Computed values

Within DFT-PBEsol, CaSnSSe (space group Pmm2, no. 25) is found to have a lowest optical phonon frequency at Γ (imaginary shown as negative) of 35.99 cm^-1. Cu2CdI4 (space group P-42m) was studied in DFT-PBEsol (remark: without LO-TO splitting), where its top zone-centre optical mode equals 151 cm^-1. Ba2ScTaO6 (space group P4/mmm, no. 123) was studied in SevenNet-0 (machine-learned potential), where its B_0 equals 141 GPa. Within DFT-r2SCAN, Sr2In2O5 (space group I-42m, no. 121) (remark: without LO-TO splitting) is found to have a top zone-centre optical mode of 664 cm^-1.